{"formula": "Ca2Y6S7", "sg": "Fm-3m", "xc": "r2SCAN+rVV10", "volume [Å³ per atom]": 22.4}
{"formula": "Ga₈Ir₄Li₃", "sg": "No. 221", "xc": "r²SCAN", "computed band gap [eV]": 0.00}
{"formula": "CaCu5-type Cu₅Sr", "xc": "r²SCAN", "density [g/cm³]": 7.16, "energy above competing phases [meV/atom]": -6, "cohesive energy [eV/atom]": 3.59, "states at Fermi level [per eV per atom]": 0.47}
{"formula": "diamond NV⁻ colour centre with germanium in the cap position, silicon in the side position and strain components of −0.5%, +2% and 0%", "xc": "PBE (216 sites)", "zero-field splitting D [MHz]": 2155, "dipolar coupling b of ¹³C at C1 [MHz]": 23.0}
{"formula": "LiO₄ScTi", "sg": "No. 91", "xc": "DD-r2SCANH", "excess of the least direct gap over the band gap by DD-r2SCANH [eV]": 0.00}
{"formula": "Ag₂ClI", "sg": "No. 166", "xc": "HSE", "computed least direct gap [eV]": 1.73}
{"formula": "CoGeZr", "sg": "No. 62", "xc": "r²SCAN", "volume [Å³ per atom]": 15.6}
{"formula": "PaSeSi", "sg": "No. 139", "xc": "r²SCAN", "mean surface energy of the equilibrium shape [J/m²]": 0.72, "share of the equilibrium shape on its main form of face [%]": 57, "flatness of the equilibrium shape": 2.78, "elongation of the equilibrium shape": 1, "sphericity of the equilibrium shape": 0.77, "formation energy of a 5 nm particle [eV per atom]": -0.958}